Simulation summary

With r²SCAN+rVV10, we obtain for LaOBr(001) on a PbZrO3(001) substrate a work of separation of 0.471 J/m2, a shortest interatomic distance across the interface of 3.02 Å and a dipole potential step across the interface of -0.617 eV. With r²SCAN+rVV10, we obtain for BeO(10-10) on an orthorhombic CsPbBr3(010) substrate a work of separation of 0.608 J/m2, a shortest interatomic distance across the interface of 2.46 Å and a dipole potential step across the interface of -0.605 eV. Calculations on Pnna BiNbO4(100) on C2/c SnNb2O6(100), fit 2 with r²SCAN+rVV10 with HSE06 band edges yield a barrier height for holes going from the film to the substrate of -1.76 eV and a barrier height for electrons going from the substrate to the film of -0.102 eV. Calculations on RuO2(110) on a NbRu(101) substrate, fit 2 with r²SCAN+rVV10 yield a work of separation of 4.60 J/m2, a shortest interatomic distance across the interface of 1.99 Å and a ΔΦ (film relative to the substrate) of 1.01 eV. Calculations on CaF2(111) on a RbPrSe2(0001) substrate with r²SCAN+rVV10 yield a work of separation of 0.136 J/m2, a shortest interatomic distance across the interface of 2.91 Å and a dipole potential step across the interface of 0.143 eV. Calculations on CuRhO2(10-14)/LuVO4(100) with r²SCAN+rVV10 with HSE06 band edges yield a barrier height for holes going from the film to the substrate of 2.09 eV and a barrier height for electrons going from the substrate to the film of -0.0364 eV. Calculations on P63/mcm Y5Ge3(0001) on Fddd TiGe2(001) with r²SCAN+rVV10 yield a work of separation of 2.64 J/m2, a shortest interatomic distance across the interface of 2.45 Å and a ΔΦ (film relative to the substrate) of -1.68 eV. Calculations on SnO2(100) on a CoF2(100) substrate with r²SCAN+rVV10 yield a work of separation of 2.54 J/m2, a shortest interatomic distance across the interface of 1.93 Å and a dipole potential step across the interface of 0.0567 eV. With r²SCAN+rVV10 with HSE06 band edges, we obtain for Ta(110) on Hf-ended SrHfO3(010) (orthorhombic perovskite structure) a barrier height Φ_Bn of 1.89 eV. Calculations on the β-Al1.5Ga0.5O3/β-Al1.25Ga0.75O3 heterojunction on β-Al1.25Ga0.75O3(001) with a dielectric-dependent hybrid with spin–orbit coupling (remark: this method failed a lab check: barrier for holes) yield a barrier height for holes going from the first layer to the second layer of -0.0870 eV. With r²SCAN+rVV10, we obtain for Fm-3m PbF2(111) on P63mc CdSe(0001)A, fit 2 a work of separation of 0.628 J/m2, a shortest interatomic distance across the interface of 2.21 Å and a dipole potential step across the interface of -0.834 eV. Calculations on SrGd2O4(101) on a tetragonal HfO2(100) substrate, fit 3 with r²SCAN+rVV10 yield a work of separation of 1.81 J/m2, a shortest interatomic distance across the interface of 2.05 Å and a dipole potential step across the interface of -1.38 eV.